Simulation summary

NaY2S3 (P63/mmc), start: r²SCAN
functional: G0W0 from r2SCAN
hot-electron lifetime at 2 eV (G0W0): 2.1 fs
λ_IMFP of electrons at an energy of 2 eV (G0W0): 1.0 nm
λ_IMFP of electrons at an energy of 5 eV (G0W0): 0.5 nm